Calculated properties

Formula  Space group  System  Method  Remark  Result  experiment
Ta2NbN3  P3  neutral Nb vacancy (3-fold site), 36-atom cell, from the pure elements  DFT-r2SCAN  -  formation energy 4.89 eV  -
Al2CS  P3m1, trigonal  substitutional Ga on the Al site (4-fold site), 1 out of 18  SCAN  doubtful: it includes the strain energy of another functional's geometry  substitution energy 1.06 eV  -
AgAlO2  Pna21, orthorhombic  -  LAK  doubtful: it includes the strain energy of another functional's geometry  formation energy -2.23 eV per atom  -
VMoGe4  P21/m, monoclinic  -  PET-OMat-S (machine-learned potential)  -  volume 15.8 Å³ per atom  -
CaSb2  Cmcm  -  DFT-PBEsol  -  lattice constant a 4.594 Å; lattice constant b 16.70 Å; lattice constant c 4.239 Å; density 5.793 g/cm³; mean distance to the nearest neighbour 3.099 Å; shortest distance between two atoms 2.967 Å  -
gamma-LiAlO2  -  neutral vacant Li site, cell size N_atoms = 32  DFT-PBE  -  net spin moment of the cell 1 μB; largest spin moment on one atom 0.144 μB  -
ordered In0.4Al0.6Sb  Imm2, orthorhombic  -  rev-vdW-DF2  -  volume 32.5 Å³ per atom  -
Ge2PbSiN4O2  P1  -  PBEsol+D3(BJ)  -  hole mass (harmonic mean over directions) 1.720 m_e  -
MgHgSe2  P-4m2  Sb substituting for Se, 1 in 16  PET-MAD-S 1.6 (machine-learned potential)  -  substitution energy 2.09 eV  -
Si4GeC3  P-43m, cubic  substitutional Sb on the C site, 1 out of 12  DFT-PBE  -  density of states within about 0.4 eV of the Fermi level 0.070 states/eV per atom  -
GaAlN2  P3m1  Pb substituting for Ga (site 1 of 2), 1 in 8  DFT-PBE  doubtful: it includes the strain energy of another functional's geometry  substitution energy 4.36 eV  -
ordered W0.875Mo0.125  P-4m2, tetragonal  -  DFT-PBEsol  -  density of states within about 0.4 eV of the Fermi level 0.463 states/eV per atom  -
InGaSe2  P3m1  -  PBE+D3(BJ)  -  volume 26.8 Å³ per atom  -
WC-type ZrTe  -  (11-20) slab, t_film = 11.4 Å  DFT-PBE  -  density of states within about 0.2 eV of the Fermi level 0.589 states/eV per atom  -
KBa3  Fm-3m, cubic  -  LDA (VWN)  -  density of states within about 0.4 eV of the Fermi level 1.580 states/eV per atom  -
delta′-NbN  -  (11-20) slab, t_film = 10.4 Å  DFT-PBE  -  work function 3.87 eV  NbN (phase not stated): work function 3.92 eV
TiSi  -  (100) film, about 7 Å thick, with Hf for the outermost Ti  DFT-PBEsol  -  work function 3.72 eV  -
4H-Ag  P63/mmc  (0001) surface, 16.5 Å film  SevenNet-0 (machine-learned potential)  -  surface energy 0.73 J/m²  Ag (Fm-3m): mean surface energy 1.14 J/m² (crystal-vapour)
HfWO5  Cc, monoclinic  -  DFT (LDA)  doubtful  hole mass (harmonic mean over directions) 2.784 m_e  -
Li2AgPb  F-43m, cubic  (1 1 0) slab, t_film = 9.4 Å  DFT-PBEsol  -  work function 4.03 eV  -
fcc Cu  -  (1 1 0) slab, t_film = 5.0 Å  DFT-PBEsol  -  mean distance to the nearest neighbour 2.460 Å; distance between the film's outermost nuclei 3.620 Å; shortest distance between two atoms 2.460 Å  -
baddeleyite-type HfO2  -  (0 1 0) slab, t_film = 10.3 Å  RPBE  -  ionization energy 3.28 eV  -
Ga2AlP3  I-4m2, tetragonal  (1 0 0) slab, t_film = 3.9 Å  HSE06@PBE  -  electron affinity 3.45 eV  -
antifluorite Mg2Sn  -  (1 1 1) slab, t_film = 11.7 Å  DFT-PBEsol  -  mean distance to the nearest neighbour 2.865 Å; distance between the film's outermost nuclei 9.186 Å; shortest distance between two atoms 2.818 Å  -
PtTe2  P-3m1  neutral Te-on-Pt antisite, 27-atom cell  DFT-PBE  -  mean outward shift of the defect site's first shell of neighbours 0.270 Å; largest shift of a host atom 0.271 Å  -
Cr2Se3  R-3, rhombohedral  neutral vacant Cr site (site 3 of 3), 30-atom simulation cell, Se-rich chemical potentials  DFT (LDA)  doubtful: it includes the strain energy of another functional's geometry  formation energy 0.62 eV  -
TaTiRu2  P4/mmm, tetragonal  (1 1 0) slab, t_film = 4.3 Å  DFT-PBEsol  -  surface energy 2.47 J/m²  -
Zn4SnGeSi2N8  P1  -  MACE-MPA-0 (machine-learned potential)  -  formation energy -0.47 eV per atom  -
Cu2Al5  P-1, triclinic  (0 1 0) slab, t_film = 11.3 Å  DFT (LDA)  -  surface energy 1.18 J/m²  -
Sn2S3Se  Pm  sheet, 1 layer  PBE+D3(BJ)  doubtful  ionization energy 6.40 eV  -
HfTiS2Se2  Pm, monoclinic  freestanding sheet, number of layers: 2  r²SCAN+rVV10  -  ionization energy 5.68 eV  -
PtCu5  Cmmm, orthorhombic  neutral Pt on the Cu site (site 3 of 3), cell size N_atoms = 36  DFT-r2SCAN  -  density of states within about 0.4 eV of the Fermi level 0.333 states/eV per atom  -